First-principles data

Q: What does HSE give for ZrMnCoGe (space group F-43m) (biaxial ε∥ = -3%, (001) plane)?
A: The lowest zone-center optical phonon frequency (negative if imaginary) is 194.7 1/cm.

Task: estimate the MACE-MPA-0 (machine-learned potential) result for Mn3Rh (space group Pm-3m) (biaxially strained by +2.25% in the (001) plane, cell otherwise fixed).
Answer: lowest zone-center optical phonon frequency (negative if imaginary) 117.2 1/cm

Task: estimate the MACE-MPA-0 (machine-learned potential) result for Cr2Mn3Al (space group P4/mmm) (biaxial ε∥ = -1.5%, (001) plane).
Answer: lowest zone-center optical phonon frequency (negative if imaginary) 124.5 1/cm

Q: What does SevenNet-l3i5 (machine-learned potential) give for ZrPtZn (space group Cmcm)?
A: The lowest zone-center optical phonon frequency (negative if imaginary) is 54.70 1/cm.

Task: estimate the HSE result for LaFeF6 (space group Fm-3m).
Answer: lowest zone-center optical phonon frequency (negative if imaginary) 18.19 1/cm

Q: What does HISS give for BaCuGa (space group P-6m2) (keeping the BaPdGa lattice)?
A: The lowest zone-center optical phonon frequency (negative if imaginary) is 85.19 1/cm.

Task: estimate the GGA-PBEsol result for AcScWO6 (space group P312).
Answer: lowest zone-center optical phonon frequency (negative if imaginary) 85.22 1/cm, orientationally averaged electronic relative permittivity εr,∞ 4.568, mean long-wavelength refractive index 2.137 and double refraction (ne − no) -0.138

Task: estimate the HSE result for MgPd5 (space group Cmmm).
Answer: lowest zone-center optical phonon frequency (negative if imaginary) 112.0 1/cm